Simulation summary

Q: What does DFT-r2SCAN give for F at a vacancy trap on the Pt sublattice of PtAl2 [Fm-3m, no. 225] (F next to 2 Al, including the vacancy's formation, F taken from F2 gas, removed Pt referred to the pure element) (remark: not checked against measurements)?
A: The solution energy without ZPE correction is -0.33 eV and the dissolution energy including zero-point vibrational energy is -0.32 eV.

Q: What does r2SCAN+rVV10 on r2SCAN geometries give for interstitially incorporated Cu in amorphous CaMgSi2O6 (charge 0, mean over cells' lowest sites) (remark: not checked against measurements; a learned potential made the glass)?
A: The solution energy referenced to bulk Cu is 2.78 eV and the E_sol vs. isolated Cu atom is -1.35 eV.

Task: estimate the PBEsol on r2SCAN geometries result for interstitially incorporated Si in amorphous W2N (relaxed from the largest voids, mean over sites) (remark: not checked against measurements; a learned potential made the glass; the glass settled further at some sites).
Answer: solution energy referenced to bulk Si -0.05 eV

Q: What does optB86b-vdW on r2SCAN geometries give for Rh on Si's site in TiSi2 [Fddd] (rich limits set by the pure elements or spontaneous vacancies, ignoring other compounds) (remark: not checked against measurements)?
A: The Rh impurity formation energy in the Ti-rich limit, referenced to bulk Rh is 0.09 eV and the Rh impurity formation energy in the Si-rich limit, referenced to bulk Rh is 0.92 eV.

Task: estimate the r2SCAN on r2SCAN+rVV10 geometries result for one Cl2 molecule in amorphous Si4O5N2 (at one cell's lowest site, centred 2.42 Å from the nearest atom of the undisturbed glass, closest contact Cl to O 2.84 Å) (remark: not checked against measurements; a learned potential made the glass; for the intact gas, which may also react with the glass).
Answer: binding energy of the dissolved species in the host (free gas as zero, negative if bound) 0.35 eV

Task: estimate the r2SCAN on r2SCAN+rVV10 geometries result for one H2 molecule in a-SiN:H with 20 at.% H (Si44N62H26 model) (at one cell's lowest site, centred 2.17 Å from the nearest atom of the undisturbed glass, closest contact H to H 2.12 Å) (remark: not checked against measurements; the glass is a bond-switching model).
Answer: binding energy of the dissolved species in the host (free gas as zero, negative if bound) 0.04 eV

Task: estimate the DFT-r2SCAN result for interstitially incorporated Rb in amorphous InGaZnO4 (charge +1, Fermi level at mid-gap, mean over cells' lowest sites) (remark: not checked against measurements; a learned potential made the glass).
Answer: solution energy referenced to bulk Rb -2.20 eV and E_sol vs. isolated Rb atom -2.94 eV

Q: What does PBEsol on r2SCAN geometries give for nickel in an interstitial position in ZrB2 [P6/mmm, no. 191] (remark: not checked against measurements; may not be converged with the cell's size; it pushes an atom of B off its site)?
A: The solution energy of Ni relative to bulk Ni is 5.80 eV.

Task: estimate the optB86b-vdW on r2SCAN geometries result for an aluminum substitutional on nitrogen in Mo2N [I4_1/amd, no. 141] (remark: not checked against measurements; the host's order may not be its lowest; the perfect host can distort, which makes this less sure).
Answer: E_sol(Al) vs. bulk Al and N2 5.68 eV

Task: estimate the r2SCAN+rVV10 result for one Ar atom in SiO2 with an amorphous structure (at one cell's lowest site, centred 3.12 Å from the nearest atom of the undisturbed glass, closest contact Ar to O 3.15 Å) (remark: not checked against measurements; a learned potential made the glass).
Answer: binding energy of the dissolved species in the host (free gas as zero, negative if bound) -0.25 eV and zero-point energy correction to the solution energy 0.01 eV

Task: estimate the DD-PBE0 on r2SCAN geometries result for interstitially incorporated Cu in amorphous TeO2 (charge -1, Fermi level at mid-gap, mean over cells' lowest sites) (remark: not checked against measurements; a learned potential made the glass).
Answer: E_sol vs. isolated Cu atom -2.05 eV

Task: estimate the RPBE on r2SCAN geometries result for interstitially incorporated Ir in amorphous Ru70Ta30 (relaxed from the largest voids, mean over sites) (remark: not checked against measurements; a learned potential made the glass).
Answer: solution energy referenced to bulk Ir -0.36 eV and solution energy at the saddle point of the lowest-barrier hop, relative to bulk Ir 1.46 eV

Task: estimate the PBEsol on rescaled r2SCAN geometries result for H trapped at a vacancy of Ni in Ni2Si [Pnma] (the lowest of the inequivalent Ni sites, H next to 2 Ni and 1 Si, including the vacancy's formation, H taken from H2 gas, removed Ni referred to the pure element) (remark: not checked against measurements).
Answer: solution energy without ZPE correction 1.71 eV and solution energy including r2SCAN zero-point energy 1.76 eV

Task: estimate the RPBE on r2SCAN geometries result for Ag on Hf's site in HfN [Fm-3m] (remark: not checked against measurements).
Answer: E_sol(Ag), μ_Ag = E_bulk(Ag), μ_Hf = E_bulk(Hf) 4.15 eV

Task: estimate the RPBE on rescaled r2SCAN geometries result for hydrogen in an interstitial position in IrAl [Pm-3m, no. 221] (most stable site, H next to 2 Ir and 4 Al, H taken from H2 gas) (remark: not checked against measurements; the real crystal is probably full of vacancies, unlike this ideal one).
Answer: solution energy without ZPE correction 1.62 eV and solution energy including r2SCAN zero-point energy 1.68 eV

Q: What does DD-PBE0 on r2SCAN geometries give for an extra Na atom in amorphous SrTiO3 (charge +1, Fermi level at mid-gap, mean over cells' lowest sites) (remark: not checked against measurements; a learned potential made the glass)?
A: The E_sol vs. isolated Na atom is -2.80 eV.